First-principles data

According to SevenNet-0 (machine-learned potential), Ti2NbMoO8 [C2/m] (-1% biaxial strain parallel to (010)) has an atomic volume of 11.5 A^3/atom.